Computed values

| Compound | System | Theory | Remark | Reverse barrier [eV] |
|---|---|---|---|---|
| V_O near the interfaces of SiO2 on the two polar faces of 4H-SiC | 5.2 Å into the amorphous SiO2 from interface 1, the Si face, (0001), of 4H-SiC against SiO2, total charge 0, reaction: Si-Si + NH3 → Si-NH2 + H-Si | HISS | one path at one site in one model; an end point may not be fully relaxed; not checked against measurements | 2.55 |